formula  case  method  remark  result
Al₂O₃ (amorphous, surface OH: 7.2 nm⁻²)  band of the O-H stretch of OH bonded to two Al (the highest in wavenumber of 3 such; one mode per cell), 1.1 nm² supercell  rev-vdW-DF2  such values missed their lab check in r2SCAN+rVV10; one small patch, and a learned potential made the glass  harmonic wavenumber 3741 cm-1
amorphous In-Ga-Zn oxide (In:Ga:Zn = 1:2:1)  Ga atom (with a share of the trapped electrons; neighbours O at 1.87, 1.88 and 1.93 Å; nearest metal In at 2.56 Å; 4.06 Å from the defect) at interstitial H (charge -1; as a hydroxyl; nearest metals Zn at 2.3 Å, Ga at 2.4 Å, Zn at 2.9 Å, In at 2.9 Å and Ga at 3.0 Å)  LAK ΔSCF on r2SCAN geometries  not checked against measurements; a learned potential made the glass; metals trap two of the electrons, and in HSE06 such forms are almost never as stable as charge +1; includes a lasting rearrangement of the glass; without the cell's charged background, about 0.2 eV higher per unit of positive charge  core-level Ga 2p binding-energy shift (relative to its element's mean in the defect-free film) -0.53 eV